First-principles data

r2SCAN run on polar o-phase (Pca21) ZrO2 containing uncompensated O vacancies at a site concentration of 3.12%, (001) film at 0% biaxial strain, Zr32O62 cell (remark: not checked against measurements) finished: mean static permittivity (at fixed strain) = 25.8, static permittivity normal to the film (at fixed strain) = 27.4, mean optical permittivity = 5.49, static permittivity along the long axis a (at fixed strain) = 22.3, static permittivity along b (at fixed strain) = 27.6, static permittivity along the polar axis c (at fixed strain) = 27.4
r²SCAN+rVV10//rev-vdW-DF2 run on an adlayer of CH3C on Si/Ti-terminated Ti5Si3(0001), 1.44 nm² cell (remark: not checked against measurements; at best metastable in rev-vdW-DF2; a forced packing, past saturation; run without spin, with rev-vdW-DF2's change with spin added; the program warned about an electronic state) finished: mean formation energy per adsorbate (9.7 per nm², against CH4(g) and H2(g)) = 2.19 eV